* AuSiV6 in No. 200: MACE-MPA-0 (machine-learned potential) lowest optical phonon at the zone centre (negative if imaginary) 101.2 cm⁻¹
* ordered Al0.25In0.5Ga0.25As in No. 111, -0.8% uniaxial strain along [001]: SevenNet-l3i5 (machine-learned potential) volume 26.6 Å³/atom
* ilmenite-type SnMnO3 in R-3, at 7.5 GPa: PBEsol+U net moment 0.00 μB/atom
* ordered Sn0.5Si2Ge1.5C in No. 8, -1% uniaxial strain along [001]: GFN1-xTB (tight binding) volume 17.6 Å³/atom
* ZrSn2 in Fddd: PET-OMAD-S (machine-learned potential) energy of formation -0.53 eV/atom
* AlInN3Y in No. 156, -3% biaxial strain in the (0001) plane, other dimensions held: GGA-PBEsol mean distance to the nearest neighbour 2.188 Å, shortest distance from Al to its first shell of neighbours 2.102 Å, longest distance from Al to its first shell of neighbours 2.123 Å
* OSeV in No. 65, -1.2% uniaxial strain along [100]: GGA-PBEsol lattice constant a 6.335 Å, lattice constant b 8.911 Å, lattice constant c 2.937 Å, density 5.845 g/cm³, mean distance to the nearest neighbour 2.088 Å, shortest distance from Se to its first shell of neighbours 2.428 Å
* Al8LaY3 in No. 122: PET-OMat-S (machine-learned potential) energy of formation -0.53 eV/atom
* NiSc3Si3 in No. 12: GGA-PBE energy of formation -0.86 eV/atom
* ordered Ga0.5Al0.5N in No. 156, +1% biaxial strain in the (10-10) plane: LDA volume 10.8 Å³/atom
* ordered SnS0.2Se0.4Te0.4 in No. 44, +3% biaxial strain in the (100) plane, other dimensions held: GGA-PBEsol energy relative to the unstrained cell 13.98 meV/atom, mean in-plane stress, positive in tension 2.474 GPa
* LiO4Ti3 in No. 65, at 15 GPa: GGA-PBE density of states within about 0.2 eV of the Fermi level 0.411 states/eV per atom